First-principles data

CF2 adsorbed at a fluorinated α-Al2O3(0001) surface carrying 5.1 singly coordinated and 5.1 bridging F atoms per nm², adsorbed without dissociation, 0.73/nm² by r2SCAN+rVV10 → deformation energy of the substrate 0.57 eV, energy cost of distorting the adsorbate from its free geometry to its adsorbed geometry 0.09 eV, interaction term of the adsorption energy, with adsorbate and surface in their deformed geometries -1.77 eV, nonlocal vdW term of the adsorption energy -0.18 eV, change in zero-point energy upon adsorption 0.09 eV, highest harmonic ν̃ of the adsorbate 1354 cm⁻¹
pristine W(110), ordered monolayer of the sulfonic acid C18H38O3S (R-SO3H → RSO3* + ½ H2, R = octadecyl) by optB88-vdW on rev-vdW-DF2 geometries (remark: this kind of calculation missed its lab check) → energetically most favorable coverage on a per-molecule basis (out of 3.54, 4.04 and 4.72) 4.72 molecules/nm²
otherwise H-covered diamond(001)-2×1, reaction BH2* → BH* + H* (decomposition of an adsorbed fragment; the group's H moves to a surface C atom that is bonded to its site) at the two atoms of one dimer (C-BH2 and bare C), periodic surface cell, 1.01 nm² by r2SCAN+rVV10 (remark: the surface rearranged as it relaxed) → zero-point energy difference between transition state and initial state -0.06 eV
bixbyite Sc2O3, Al-N pair (AlSc–NO), defect charge 0, C1 point symmetry by RPBE at r2SCAN's lattice → nitrogen–aluminum bond distance in the defect center 1.974 Å, mean separation of the defect's aluminum atom from 4 neighbouring oxygen atoms 1.982 Å
α-cristobalite SiO2(101) with single silanols (one OH per surface Si) at 4.9 per nm², reaction O-Fe(iPr-amd)* + NH3 → O-Fe(NH2)* + HiPr-amd (co-reactant's ligand exchange; following O-H* + Fe(iPr-amd)2 → O-Fe(iPr-amd)* + HiPr-amd; the grafted Fe is bonded to one O and one OH of the surface; iPr-amd = N,N'-diisopropylacetamidinato), periodic surface cell, 1.63 nm² by HSE06-D3(BJ)//r2SCAN+rVV10 (remark: not checked against measurements) → adsorption energy of the reactant before it reacts (negative values mean binding) -0.92 eV, reaction energy after desorption of the gaseous product, relative to the separated reactants 1.19 eV, reaction energy from separated reactants to separated products, best site found 0.80 eV, reaction energy ΔE, separated reactants → adsorbed products (before desorption) -0.27 eV, product desorption energy 1.46 eV
pristine Al(111), F atom (bonded to Al of the surface; one of 2 alike) of reacted F2 (split into 2 × F (on Al)), coverage = 0.91/nm2 by r2SCAN ΔSCF on r2SCAN+rVV10 geometries (remark: not checked against measurements; other products may be lower) → F 1s XPS BE shift (ref. F bonded to F in F2 gas, adsorbate-free surface WF added) -8.89 eV, initial-state term of ΔE_B(F 1s) relative to F bonded to F in gaseous F2 (adsorbate-free work function φ added to the surface E_B) -5.08 eV, final-state contribution ΔE_final to the F 1s BE shift from F bonded to a neighboring F in gaseous F2 (vacuum-referenced by adding the adsorbate-free surface's work function) -3.81 eV
A-type La2O3, N-Si pair (NO–SiLa), minimum-energy configuration at every charge state by DD-r2SCAN (remark: not checked against measurements) → P_min (q = -2, E_F at VBM), lowest principal value of the elastic dipole tensor P_ij (P > 0 for expansion) 3.1 eV, middle of the three eigenvalues of the elastic dipole P, charge state q = -2, Fermi level pinned at the VBM, P > 0 for expansion 3.9 eV, largest principal elastic dipole component, q = -2, Fermi level referenced to and set at the VBM (positive sign for lattice dilation) 9.7 eV
the reaction Al(Me-amd)I2* → Al(Me-amd)I* + I* on Al/Cu-terminated θ-CuAl2(101), Me-amd: N,N'-dimethylacetamidinate by harmonic transition-state theory on rev-vdW-DF2 (remark: this method missed its lab check on barriers; the saddle has no imaginary mode on a rigid slab) → base-10 logarithm of the forward reaction rate constant in s⁻¹ at 200 °C 12.0, base-10 logarithm of the forward reaction rate constant in s⁻¹ at 300 °C 12.1, base-10 logarithm of the forward reaction rate constant in s⁻¹ at 400 °C 12.2, log10 of the backward rate constant in site⁻¹ s⁻¹ at 300 °C and unit coverages 10.4, log10 of the reaction probability per gas-surface collision at 300 °C 0.0
reactant complex of the gas-phase protolysis Al(CH3CH(CH3)O)(CH3)2 + CH3C(O)OH → Al(CH3CH(CH3)O)(CH3C(O)O)(CH3) + CH4, 2S+1 = 1 by r2SCAN-D4//ωB97X-D3(BJ) (remark: not checked against measurements) → H(298 K) − ΣH(free reactants, 298 K) -91.1 kJ/mol
amorphous gallium-zinc oxide (1:1 Ga:Zn), Ga atom (neighbours O at 1.82, 1.83 and 1.93 Å; H at 1.63 Å; nearest metal Ga at 3.05 Å; 1.63 Å from the defect) at an O vacancy holding one H (charge +1; as H on metal; the missing O was bonded to 1 Ga and 2 Zn; nearest metals Ga at 1.7 Å, Zn at 2.0 Å, Zn at 2.2 Å, Zn at 2.9 Å and Zn at 3.8 Å) by r2SCAN ΔSCF (remark: not checked against measurements; a learned potential made the glass; without the cell's charged background, about 0.2 eV higher per unit of positive charge) → gallium 2p core-level binding energy minus its mean value in the film without defects 0.51 eV
amorphous indium-zinc oxide (1:2 In:Zn), O atom (bonded to 1 In and 3 Zn; 2.98 Å from the defect) at an O vacancy with one H 3.9 Å away (charge -1; as H on metal; the missing O was bonded to 1 In and 3 Zn; the metals nearest to the vacant site are In at 1.7 Å, Zn at 1.8 Å, In at 2.4 Å, In at 2.5 Å and Zn at 3.2 Å) by LAK on r2SCAN geometries (remark: such values missed their lab check; a learned potential made the glass; it may ionize in a larger cell; metals trap two of the electrons, and in HSE06 such forms are almost never as stable as charge +1; includes a lasting rearrangement of the glass) → ¹⁷O C_Q -1.29 MHz
Ti 2-mer on clean Ge(100) reconstructed p(2×2) with buckled dimers, most stable structure found, including reactions with the surface by HSE06+D3(BJ)//r2SCAN+rVV10 (remark: the same calculation in r2SCAN+rVV10 missed its lab check; an atom lies within the surface; includes the cost of raising sunken adatoms to the surface; it reacts with the surface, and a lower structure may well be missing; the program warned about an electronic state) → binding energy per atom relative to isolated adatoms (positive = bound) -0.48 eV
In-Ga-Zn oxide (amorphous, 2:3:1 metal atomic ratio), O atom (bonded to 3 In and 1 Zn; 3.40 Å from the defect) at interstitial H (charge +1; as a hydroxyl; nearest metals Ga at 2.4 Å, Ga at 2.5 Å, Ga at 2.6 Å, In at 2.8 Å and Zn at 2.8 Å) by DFT (r2SCAN) (remark: not checked against measurements; a learned potential made the glass; without the cell's charged background, about 0.2 eV higher per unit of positive charge; with the core hole its sign may differ) → initial-state ΔBE(O 1s) vs. the O mean in the defect-free film 0.62 eV, O 1s binding energy shift without final-state effects, relative to the same atom in the absence of the defect 0.12 eV
4H-SiC, O-Si pair (OC–SiC), 4H polytype, charge +1, spin 1/2, on the hexagonal site of C and the quasi-cubic site of C, about Cs symmetry, nucleus: C with 4 Si at 1.87 to 1.88 Å, 1.87 Å from the atom with the most spin by DD-PBE0 on HSE06 geometries (remark: this charge is never the stable one) → isotropic HFCC for ¹³C 8.53 MHz, ¹³C anisotropic hyperfine parameter b (A∥ = a + 2b) 3.66 MHz, Voronoi atomic spin population ρ 0.042 electrons
amorphous In-Ga-Zn oxide (In:Ga:Zn = 1:3:2), interstitial H (charge 0; as H on metal; nearest metals Zn at 1.9 Å, Zn at 2.5 Å, Ga at 2.5 Å, Zn at 2.7 Å and Ga at 3.0 Å) by hybrid DFT (HSE06) (remark: not checked against measurements; a learned potential made the glass; the structure isn't a minimum in HSE06) → energy relative to the mean of the two neighbouring charge states, positive if this form is never stable, counting only the hydride at -1 2.01 eV
diamond cubic Si in Fd-3m, Pt-Na pair (Pt(Si)–Na(i)), charge state +1 by DFT (r2SCAN) (remark: such values missed their lab check; the ground state's spin is unsure; one k-point can split like atoms by about 0.3 eV; the frozen core may make Si's shifts 10 to 20% too large) → initial-state Si 2p core-level binding-energy shift relative to the perfect crystal (single atom 2.1 Å from the defect center, lower value of the 2 inequivalent sites at that distance) -0.10 eV, Si 2p BE shift vs. defect-free bulk in the initial-state approximation (single atom 2.1 Å from the defect centre, higher-valued of 2 environments at this distance) 0.66 eV, average initial-state Si 2p core-level shift (CLS, binding-energy scale) from pristine bulk for 2 atoms in the shell 3.1 Å from the defect center, lower in value of the shell's 2 environments 0.30 eV, mean Si 2p BE shift vs. defect-free bulk in the initial-state approximation (2 atoms 3.1 Å from the defect centre, higher-valued of 2 groups at this distance) 0.47 eV, average change in silicon 2p binding energy from its perfect-crystal value for 2 atoms 3.3 Å from the defect center (initial-state approximation) 0.55 eV, average change in silicon 2p binding energy from its perfect-crystal value for 2 atoms 3.5 Å from the defect center (initial-state approximation) 0.51 eV
the gas-phase reaction SiH3(OAc) → SiH3 + OAc by CCSD(T)//PBE0-D3(BJ) (remark: not checked against measurements; the program warned about an electronic state) → ΔH_diss(298 K) of the bond 478.5 kJ/mol
conversion of H2O2 and SiF(OH)2(GeH3) to H2O and SiF(OH)2(OGeH3) in an aqueous medium, solutes in molecular (undissociated) form, 1 M in pure water, implicit solvation only by DLPNO-CCSD(T)/CBS//B3LYP-D4 plus ωB97M-V/SMD solvation (remark: checked against only a few measurements) → free energy of reaction ΔG_r (T = 25 °C) -480.0 kJ/mol
hydroxylated monoclinic ZrO2 (001) facet with 7.5 μ-OH groups per nm², surface O atom (bonded to 2 Zr, and to Al of the adsorbate; 0.2 Å below the adsorbate-free surface's top heavy atom) beside the adsorbed product of the step O-H* + AlCl3 → O-AlCl2* + HCl, coverage = 0.93/nm2 by HSE06 ΔSCF on r2SCAN+rVV10 geometries (remark: its lab check passed, but had no case like this; the product may have lower forms) → BE(O 1s) relative to E_vac of the surface prior to adsorption (single-line experimental calibration) 535.55 eV, binding energy offset of the oxygen 1s photoemission peak from the substrate's own peak 0.50 eV
N-on-O substitutional defect near the amorphous Al2O3/amorphous InGaZn4O7 heterointerface, site with 1 Al, 1 Ga and 2 Zn neighbors in amorphous Al2O3, 0.3 Å away from interface 1 by HISS (remark: one site in one model; not converged with the cell's size; the same calculation in HSE06 missed its lab check) → +1/-1 CTL referenced to the VBM of amorphous InGaZn4O7 1.67 eV
Al7 B1 N8 in Cm, C substitutional on Al (CAl), ordered compound, not a random alloy, Wyckoff site 4b, 4 × N at d_avg = 1.90 Å by hybrid DFT (HSE06) (remark: this method missed its lab check) → lower limit of the stable charge states -3 e
non-crystalline Ga2O3, O atom (bonded to 3 Ga; 3.14 Å from the defect) at an O vacancy holding one H (charge +1; as H on metal; the missing O was bonded to 3 Ga; nearest metals Ga at 2.0 Å, Ga at 2.0 Å, Ga at 2.2 Å, Ga at 3.1 Å and Ga at 3.3 Å) by DFT (r2SCAN) (remark: not checked against measurements; a learned potential made the glass; without the cell's charged background, about 0.2 eV higher per unit of positive charge; with the core hole its sign may differ) → initial-state ΔBE(O 1s) vs. the O mean in the defect-free film 0.26 eV, O 1s binding energy shift without final-state effects, relative to the same atom in the absence of the defect 0.12 eV
CH3OH* → CH2OH* + H* on Ru(0001) precovered with 1.3 hfac nm⁻², 1.59 nm² cell, hfac: hexafluoroacetylacetonate by harmonic transition-state theory on r2SCAN+rVV10//rev-vdW-DF2 (remark: the same calculation in rev-vdW-DF2 missed its lab check on clean surfaces' barriers) → base-10 logarithm of the forward reaction rate constant in s⁻¹ at 200 °C 5.5, base-10 logarithm of the forward reaction rate constant in s⁻¹ at 300 °C 6.6, base-10 logarithm of the forward reaction rate constant in s⁻¹ at 400 °C 7.4, log10 of the backward rate constant in site⁻¹ s⁻¹ at 300 °C and unit coverages 3.8
monoclinic HfO2 in P2_1/c, N-N pair (NO–NO), minimum-energy configuration at every charge state by hybrid DFT (HSE06) (remark: not checked against measurements) → defect relaxation volume in charge state +3 at E_F = E_VBM 5.0 Å^3, relaxation volume ΔV_rel of the +3 charge state, Fermi energy at the conduction band edge 5.2 Å^3
amorphous gallium-zinc oxide (1:5 Ga:Zn), Zn atom (bonded to 4 O; 2.55 Å from the defect) at interstitial H (charge -1; as a hydroxyl; nearest metals Zn at 2.4 Å, Zn at 2.5 Å, Zn at 2.5 Å, Zn at 2.6 Å and Ga at 2.8 Å) by HSE06 on r2SCAN geometries (remark: such values missed their lab check; a learned potential made the glass; metals trap two of the electrons, and in HSE06 such forms are almost never as stable as charge +1; includes a lasting rearrangement of the glass) → ⁶⁷Zn C_Q 30.0 MHz
C-type Y2O3, Ti substitutional on Y (TiY), 6-fold O-coordinated Y site, mean distance 2.28 Å, total magnetic moment 1 μB for q = 0 and 2 μB for q = -1 by DD-r2SCAN (remark: such barriers missed their lab check, and real ones can be far lower) → classical barrier for electron capture at charge state 0 (configuration-coordinate diagram) 0.02 eV, Marcus barrier height for electron trapping at the defect with charge 0 0.03 eV
amorphous indium hafnium zinc oxide (In:Hf:Zn = 3:1:2 in atomic ratio) with interstitial hydrogen, Δμ = 0 relative to ½H2, E_F = CBM, sample 5 with 145 atoms by DFT (r2SCAN) (remark: a learned potential made the glass; the activation energy is too high, to judge by measurements on In-Ga-Zn oxides) → ΔE_f(min) + ΔE_m(long-range) for charge state +1 0.40 eV
In-Ga-Zn oxide (amorphous, 3:2:1 metal atomic ratio), O atom (neighbours Ga at 1.81 Å (which has 4 O), In at 2.14 Å (6 O), In at 2.21 Å (5 O); 3.12 Å from the defect) at an O vacancy (charge 0; the missing O was bonded to 1 In, 1 Ga and 2 Zn; nearest metals Ga at 1.7 Å, Zn at 2.0 Å, In at 2.4 Å, Zn at 2.5 Å and Ga at 3.2 Å) by DFT (r2SCAN) (remark: such values missed their lab check; a learned potential made the glass) → ¹⁷O C_Q 5.31 MHz, quadrupole asymmetry parameter η 0.82
near-interface O vacancy complexed with 2 H atoms at HfO2/Ge(001), d = 0.4 Å from interface 1 (upper Ge(001)/a-HfO2 interface) into amorphous HfO2 by TASK (remark: one site in one model; one charge is only metastable; the passivant doesn't stay bonded at the defect; includes a wider rearrangement of the stack; an unsure charge correction; the same calculation in HSE06 missed its lab check) → thermodynamic transition level ε(+4/+3) relative to the Ge valence band maximum -0.10 eV, thermodynamic transition level ε(+4/+2) relative to the Ge valence band maximum -0.43 eV
bare Cu2O (111) substrate, N atom (in C6H16NSi; bonded to 2 C and Si, and to Cu of the surface) of reacted SiH3(NiPr2) (split into C6H16NSi (on Cu and O) and H (on Cu)), coverage = 0.81/nm2 by PBEsol ΔSCF on r2SCAN+rVV10 geometries (remark: not checked against measurements; another termination may be more stable; the surface is metastable, as it has a lower form; includes a rearrangement of the slab; other products may be lower) → N 1s core-level shift (CLS) referenced to N coordinated by 2 C and Si in gas-phase SiH3(NiPr2) 0.91 eV
wurtzite ZnO, C substitutional on O (CO), μ_tot(q = +4) = 0 μB, μ_tot(q = +3) = 1 μB by hybrid DFT (HSE06) (remark: the same atoms are lower as another defect; one charge is never the lowest (negative U); an unsure charge correction; such energies were too low in their lab check) → vertical photoionization energy for electron emission from charge state +3 2.39 eV, vertical transition energy for radiative hole capture, initial charge state +3 0.15 eV
Ir in Fm-3m, randomly placed Zn atoms on Ir sites, 5.8 per 100 lattice sites, atoms at rest, averaged over directions by PBEsol + Kubo-Greenwood → residual resistivity ρ_0 23.4 uOhm cm, residual resistivity per unit defect concentration 4.1 μΩ cm per % of sites